Calculated properties

Y2Pt9Al [Cmmm] | r2SCAN | volume 17.8 Å³/atom
Ag2TiV2Te6 [C2/m] | r²SCAN+rVV10 | volume 25.6 Å³/atom
As4Ba2In2Mg [C2/m] | r²SCAN+rVV10 | volume 27.5 Å³/atom
RuV2 [C2/m] | r2SCAN | volume 13.2 Å³/atom
Ti3V2Zn [P4/mmm] | r2SCAN | volume 15.9 Å³/atom
RbLiLaBr5 [C2/c] | r²SCAN+rVV10 | volume 36.2 Å³/atom
Mg2NbPt9 [P4/mmm] | r2SCAN | volume 15.3 Å³/atom
Ni6Si4Sr [P-6m2] | r2SCAN | volume 12.9 Å³/atom
Au8Pd2Y [C2/m] | r2SCAN | volume 17.8 Å³/atom
Ca6P2Pt [P-62m] | r²SCAN+rVV10 | volume 25.3 Å³/atom
FeNb14W [Cmmm] | r2SCAN | volume 17.5 Å³/atom
CoSn [P63/mmc] | r2SCAN | volume 17.3 Å³/atom